Calculated properties

Compound & Space group & Theory & Remark & Magnetic moment [μB/atom] \\
\hline
SrAg3GaSe4 & P-42m & r2SCAN & - & 0.00 \\
Cu$_2$HgSiTe$_2$S$_2$ & C2 & r2SCAN & - & 0.00 \\
Cs$_4$CuGaTe$_4$ & I-4 & r²SCAN+rVV10 & - & 0.00 \\
Ca$_2$La$_3$V$_3$O$_{13}$ & P6$_3$/m & r2SCAN & the magnetic order is undecided & 0.10 \\
ScInSb2 & Pm & r²SCAN+rVV10 & - & 0.00 \\
V$_2$RuAg & I-4m2 & r2SCAN & - & 0.00 \\
Ti$_2$Ru$_2$Si & P3m1 & r2SCAN & - & 0.00 \\
KSr$_5$Ru$_3$Ta$_2$O$_{18}$ & R3 & r2SCAN & - & 0.00 \\
Y$_2$Ni$_2$S$_5$ & P4/mmm & r²SCAN+rVV10 & the magnetic order is undecided & 0.13 \\
InSbSiSe$_5$ & P-1 & r²SCAN+rVV10 & - & 0.00 \\
Cs3PdPb4 & Pmmn & r2SCAN & - & 0.00 \\
AuGeN & P6$_3$mc & r2SCAN & - & 0.00 \\